Computed values

compound & space group & case & theory & remark & result \\
\hline
a-InGaZnO4 model prepared by cooling at 270 K/ps & - & O atom (bonded to 2 In and 1 Ga; 2.80 Å from the defect) at an O vacancy holding one H (charge -1; as H on metal; the missing O was bonded to 2 In and 1 Ga; nearest metals In at 1.8 Å, Ga at 2.1 Å, In at 2.4 Å, In at 3.5 Å and Ga at 3.5 Å) & r²SCAN & not checked against measurements; a learned potential made the glass; it may ionize in a larger cell; metals trap two of the electrons, and in HSE06 such forms are almost never as stable as charge +1; without the cell's charged background, about 0.2 eV higher per unit of positive charge; with the core hole its sign may differ & initial-state oxygen 1s core-electron binding energy minus its mean value in the film without defects -0.49 eV; initial-state contribution to the O 1s binding energy shift, referenced to the same atom with no defect present -0.46 eV \\
the reaction vtms* → Si(CH3)2(CHCH2)* + CH3* on Cu(111) & - & vtms: vinyltrimethylsilane, SiC5H12 & optB88-vdW//rev-vdW-DF2 & the same calculation in rev-vdW-DF2 missed its lab check & activation energy from the adsorbed reactant 1.54 eV; apparent activation barrier, referenced to the gas-phase reactant 0.88 eV \\
bare Ru(0001) slab & - & surface Ru atom (bonded to H and 9 Ru; level with the adsorbate-free surface's top heavy atom) beside reacted RuCpEt(CO)2 (split into C8H10ORu (on Ru) and CO (on Ru)), at a coverage of 0.99/nm² & RPBE ΔSCF on r2SCAN+rVV10 geometries & its lab check passed, but had no case like this; other products may be lower & binding energy E_b of the ruthenium 3d5/2 level with respect to the Fermi energy after calibration to one experimental line 279.69 eV; Ru 3d5/2 relative binding energy (substrate line set to zero) -0.30 eV \\
Si(100)-(2×1):F with F–Si–Si–F dimers & - & Si atom (bonded to 3 C and N) of intact adsorbed SiMe3(NMe2), at a coverage of 0.85/nm² & PBEsol ΔSCF on r2SCAN+rVV10 geometries & not checked against measurements & chemical shift of the silicon 2p3/2 binding energy relative to Si with one N and 3 C neighbours in N,N-dimethyltrimethylsilylamine vapour 1.31 eV \\
cobalt monosilicide & P213 & Mg(Si) & GGA-PBEsol & not checked against measurements & formation energy relative to the most stable Mg site in the extreme Co-rich limit, where a native defect has zero formation energy 0.00 eV; formation energy relative to the most stable Mg site in the extreme Si-rich limit, where a native defect has zero formation energy 0.81 eV; formation energy relative to the most stable Mg site, at the midpoint of the chemical potential range 0.00 eV \\
a rearranged form of fluorinated monoclinic ZrO2(-111), with F, after adsorbing 1.5 HF per nm² & - & 1.33 nm² cell & r2SCAN+rVV10 & - & n_bb,broken per simulation cell 0.0 \\
formation of BH* and hfac* from BHOC(CF3)(CHC(CF3)(O))* on the (211) facet of Ir & - & hfac: hexafluoroacetylacetonate & RPBE//rev-vdW-DF2 & - & activation energy from the adsorbed reactant 0.78 eV \\
hexagonal rhodium monoboride & - & - & r²SCAN & not checked against measurements & ballistic-limit conductance per cross-sectional area, current crossing the (0001) plane 0.488 ×10¹⁵ S/m²; ballistic-limit conductance per cross-sectional area, current crossing the (10-10) plane 0.348 ×10¹⁵ S/m²; ballistic-limit conductance per cross-sectional area, current crossing the (11-20) plane 0.355 ×10¹⁵ S/m²; ballistic-limit conductance per cross-sectional area, current crossing the (10-11) plane 0.419 ×10¹⁵ S/m²; ⟨G/A⟩ in the ballistic limit, averaged over all plane normals 0.410 ×10¹⁵ S/m² \\
a shorted capacitor of polar (Pca21) ZrO2 (111) between Ir(111) electrodes & - & 6 cation planes thick, fcc Ir strained to fit the film, abrupt single-domain model, polarization counted from cubic fluorite & HSE06 band edges on the r2SCAN+rVV10 line-up & this method missed its lab check & electron SBH at the interface on the tail side of the polarization vector 2.30 eV; electron barrier Φ_e at the interface with positive bound polarization charge 2.50 eV; φ_Bp at the interface where P points from the electrode into the film 3.22 eV; hole barrier height for polarization directed toward the interface 3.02 eV \\
m-hafnia & - & Ti(Hf)-V(O) pair, charge -1, spin 1/2, on the O site with 3 Hf at a mean 2.08 Å, about C1 symmetry, nucleus: Ti with 6 O at 2.04 to 2.41 Å, part of the defect and with the most spin & PBEsol on HSE06 geometries & transition-metal guests' couplings missed their lab check; much of the isotropic part may be the PAW potential's error; the orbital term is left out, and may be large & isotropic HFCC of titanium-47 19.0 MHz \\
one Ca atom on a free-standing 1H-MoS2 sheet with an isolated Mo vacancy & - & - & rev-vdW-DF2 on r2SCAN+rVV10 geometries & not checked against measurements; a trap on the path costs more to leave; assumes that the spin changes freely; leaving the opening costs more & energy barrier for passing through the monolayer from the landing site 0.47 eV \\
gaseous GeCl3(OSiH3) & - & name: trichloro(siloxy)germane & ωB97M-V//ωB97X-D3(BJ) & - & energy of the optimised anion relative to the vertically formed anion -1.51 eV \\
hcp Ru(0001) / ~15 Å melt-quenched TiN / hcp Ru(0001) junction & - & lowest-energy structure of 3 small-cell samples, stack written from bottom to top, close-packed directions parallel & PBEsol + Landauer transport & the same calculation in r2SCAN missed its lab check on sharp joins of pure metals; a learned potential made the glass & areal resistance 6.40 fΩ m²; ⟨R⟩, average electron reflection probability 91.5 %; ballistic Landauer conductance per unit area 0.1430 ×10¹⁵ S/m² \\
non-crystalline TiO2 with 4.1 surface OH groups per square nanometer & - & reaction MoCl5 → MoCl4* + Cl* at a full inhibitor layer of 3-hexyne (bound by hexyne + H* → C6H11*; 2.7 per nm²), less one molecule per cell,, A = 1.46 nm² per cell & r2SCAN+rVV10 & an unconfirmed saddle; one patch of a glass that a learned potential made & reacting Mo–O bond distance at the saddle point 1.84 Å; reacting Cl–Ti bond distance at the saddle point 2.35 Å; reacting Mo–Cl bond distance at the saddle point 3.07 Å; reacting O–Ti bond distance at the saddle point 2.54 Å \\
the reaction SiH3OCH(CH2N(CH3)2)(CH3)* → dmap* + SiH3* on Ni-terminated δ-Ni2Si(100) (axes b < a < c) & - & dmap: 1-dimethylamino-2-propoxide & optB88-vdW//rev-vdW-DF2 & the same calculation in rev-vdW-DF2 missed its lab check; it probably has a faster way to split & activation energy from the adsorbed reactant 1.60 eV; apparent activation barrier, referenced to the gas-phase reactant -1.43 eV \\
α-titanium & - & Nb(Ti) & r²SCAN & the same calculation in PBEsol missed its lab check & defect relaxation volume 1.2 Å3; slope of the defect formation energy versus biaxial strain in the (001) plane (tensile positive) 6 meV/%; slope of defect formation energy vs. axial tensile strain, uniaxial stress in the [100] direction 2 meV/% \\
bare Co(0001) slab & - & C atom (in CH3O2S; bonded to 3 H and S) of reacted MeSO3H (split into CH3O2S (on Co) and OH (on Co)), at a coverage of 1.19/nm² & r2SCAN+rVV10 & other products may be lower & d(C–H) 1.09 Å; d(C–S) 1.79 Å; height above the topmost non-hydrogen atom of the adsorbate-free surface 3.5 Å \\
Si vacancy near the pseudomorphic Si0.5Ge0.5/Si(001) interface & - & depth 3.4 Å in Si (interface 1), site coordinated by 4 Si & r²SCAN & one site in one model; the defect moves or rebonds away from this site; the same calculation in HSE06 missed its lab check & Fermi level position above the Si0.5Ge0.5 VBM where the stable charge state changes between 0 and -1 0.02 eV; Fermi level position above the Si0.5Ge0.5 VBM where the stable charge state changes between -1 and -2 0.16 eV \\
amorphous In-Ga-Zn oxide (In:Ga:Zn = 4:1:1) & - & In atom (bonded to 5 O at 2.02 to 2.29 Å), defect-free, quenched sample 1 & HSE06 on r2SCAN geometries & such values missed their lab check, which had only other elements; a learned potential made the glass & ¹¹⁵In NQCC (C_Q) -256 MHz \\
3C-silicon carbide & F-43m & H(i) & HSE & - & highest stable charge state 1 e; lowest stable defect charge state -1 e \\
α-cristobalite SiO2(101) with 4.9 single silanols per nm² & - & band of the C-C stretch of CH bonded to two C and Ru (mixed with the bend of CH bonded to two C and Ru; the lower in wavenumber of 2 such; 2 modes per cell) at the reacting site after the step O-H* + Ru(EtCp)(dmpd) → O-Ru(EtCp)* + Hdmpd (dmpd = 2,4-dimethylpentadienyl), 1.6 nm² cell & rev-vdW-DF2 & such values missed their lab check in r2SCAN+rVV10; the product may have lower forms & intensity-weighted mean harmonic frequency 1353 cm⁻¹ \\
NHNH* on Ni(111) & - & - & rev-vdW-DF2 & this method missed its lab check on binding energies & adsorption free energy in the harmonic approximation at 200 °C and 10 Pa -0.64 eV; adsorption free energy in the harmonic approximation at 300 °C and 10 Pa -0.37 eV; adsorption free energy in the harmonic approximation at 400 °C and 10 Pa -0.11 eV \\
(0001) slab in vacuum with 3 cation layers cleaved from bulk wurtzite ZnO (space group P6_3mc) & - & (2×2) surface cell, OH⁻ on the positive face and H⁺ on the negative face, 2 of each added per 36 Å² & LDA on r2SCAN+rVV10 geometries & not checked against measurements; rough, as the bare film leaves this phase & formation energy per pair of surface charges from the clean film and H2O (negative when energetically favoured) -1.050 eV \\
Ge(110), with one H on each top Ge atom & - & etch step (*Ge)(*GeH)2GeH + H2O(g) → (*Ge)(*GeH)GeH(OH) + *GeH2 (H2O breaking the Ge-Ge chain bond), 1.36 nm² cell & r2SCAN+rVV10 & - & change in outward dipole moment per cell from the initial surface to the transition state 0.00 e Å; Hirshfeld partial charge on the reacting oxygen in the transition state -0.19 e; Hirshfeld partial charge on the reacting hydrogen in the transition state 0.03 e; μ_⊥(products adsorbed) − μ_⊥(initial surface) per cell, positive toward the vacuum -0.01 e Å \\
cubic indium(III) oxide & - & Cr(In), In site, CN = 6 (O), d_avg = 2.18 Å, M = 2 μB (q = +1), 3 μB (q = 0), metastable at q = +1 & HSE & - & configuration-coordinate difference ΔQ between the q = +1 and q = 0 equilibrium geometries 1.51 amu^½ Å; largest single-atom relaxation between charge states +1 and 0 0.14 Å \\
β-Si3N4 & P63/m & vacancy of N next to a vacancy of Si, on the N site with 3 Si neighbours at a mean 1.73 Å, net spin 1 μB at charge -2 and 0 μB at charge -3 & DD-r2SCAN & one charge is never the lowest (negative U); such barriers missed their lab check, and real ones can be far lower & classical electron trapping barrier from configuration-coordinate potential energy curves, defect charge -2 before capture 2.27 eV; electron capture barrier from Marcus theory (initial charge state -2) 2.47 eV; nonradiative hole capture barrier in the Marcus approximation, charge state -3 before capture 1.21 eV \\
hydrogen interstitial (H_i) in a-In-Ga-Zn-O with In:Ga:Zn = 3:1:2 & - & Zn–H–Ga bridge in charge state -1, Zn–H 1.71 Å, H–Ga 1.76 Å, min. H···O separation 2.55 Å & r²SCAN & a learned potential made the glass; this method's wavenumbers just missed their lab check & highest hydrogen mode frequency, harmonic 1350 cm⁻¹; Bader net charge on hydrogen -0.49 e \\
the CsCl-type RuAl(110) / about 10 Å of melt-quenched Ti3SiN4 / CsCl-type RuAl(110) junction & - & mean of 3 small samples, listed from the bottom up, close-packed rows parallel & r²SCAN & this method missed its lab check; a learned potential made the glass & rigid work of separation at the weakest rigid cut 3.90 J/m²; work of separation after relaxation at the weakest rigid cleavage plane 2.72 J/m² \\
a-Si2N2O with mixed termination (1.7 NH2 + 3.4 OH + 3.4 NH per nm²) & - & B2H6 adsorbed, A = 1.18 nm² per cell & optB88-vdW//r2SCAN+rVV10 & not checked against measurements; one patch of a glass that a learned potential made; the slab has a lower form & molecular adsorption energy (negative if bound) -0.45 eV \\
non-crystalline In–Ga–Zn oxide with [In]:[Ga]:[Zn] = 5:1:3 & - & O atom (bonded to 1 In, 1 Ga and 2 Zn; 3.48 Å from the defect) at interstitial H (charge +1; as a hydroxyl; nearest metals In at 2.5 Å, In at 2.7 Å, Zn at 2.8 Å, In at 2.9 Å and In at 3.0 Å) & HSE06 on r2SCAN geometries & such values missed their lab check; a learned potential made the glass; the sign means little, as η is near 1 & ¹⁷O quadrupole coupling constant (C_Q) 2.17 MHz \\
AlI3* on Mo(111) & - & - & detailed balance with unit sticking on rev-vdW-DF2 & this method missed its lab check on binding energies & log10 k_des (s⁻¹) at 200 °C -31.3; log10 k_des (s⁻¹) at 300 °C -22.9; log10 k_des (s⁻¹) at 400 °C -17.0 \\
amorphous Ga2O3 & - & Ga atom (bonded to 4 O and 1 H; to 5 O without the defect; 1.93 Å from the defect) at an O vacancy holding one H (charge -1; as H on metal; the missing O was bonded to 3 Ga; nearest metals Ga at 1.3 Å, Ga at 1.6 Å, Ga at 2.6 Å, Ga at 3.5 Å and Ga at 3.5 Å) & LAK on r2SCAN geometries & such values missed their lab check; a learned potential made the glass; metals trap two of the electrons, and in HSE06 such forms are almost never as stable as charge +1 & gallium-71 quadrupolar coupling C_Q -20.5 MHz \\